{"compound": "Sn2HfSiO8", "space_group": "Cmm2", "method": "DFT (PBEsol)", "mean atomic volume [Å^3/atom]": 11}